crystal & space group & case & theory & remark & result \\
\hline
alpha-Al$_{2}$O$_{3}$ & - & nearest-neighbor Si$_{Al}$–V$_{O}$ pair, charge 0, spin 1/2, about C1 symmetry & hybrid DFT (HSE06) & this charge is never the stable one & net spin magnetization summed over all Al sites 0.42 electrons; net spin magnetization summed over all O sites 0.33 electrons; net spin magnetization summed over all Si sites 0.25 electrons \\
wurtzite AlN & P63mc & vacancy of Al next to a vacancy of N, charge -1, spin 1/2, about Cs symmetry & r2SCAN on HSE06 geometries & - & net spin magnetization summed over all Al sites 0.71 electrons; net spin magnetization summed over all N sites 0.29 electrons \\
diamond cubic Si & - & nearest-neighbor Al$_{Si}$–Ga$_{Si}$ pair, charge -1, spin 1/2, about C3v symmetry & r2SCAN on HSE06 geometries & - & net spin magnetization summed over all Al sites 0.24 electrons; net spin magnetization summed over all Ga sites 0.26 electrons; net spin magnetization summed over all Si sites 0.50 electrons \\